DFT results

With rev-vdW-DF2//r2SCAN+rVV10, we obtain for SiF2 adsorbed on Si(100)-(2×1), with one Cl on each dimer atom (coverage 0.85 per nm², intact) (remark: not checked against measurements; at best metastable, as a reacted form is lower in r2SCAN+rVV10) an adsorbate binding energy Eb (more negative = stronger binding) of -0.16 eV.